Calculated properties

We ran r2SCAN+rVV10 on PbSc3N (No. 221) and found that its theoretical band gap is 0.00 eV.

We ran r2SCAN+rVV10 on Li6Ag2Sn (R-3m) and found that its theoretical band gap is 0.00 eV.

When Ta3ScO9 (No. 15) is calculated with DFT-HSE06, the theoretical band gap is 5.70 eV.

When Ti4Al3C6 (P63/mmc) is calculated with DFT-r2SCAN, the theoretical band gap is 0.00 eV.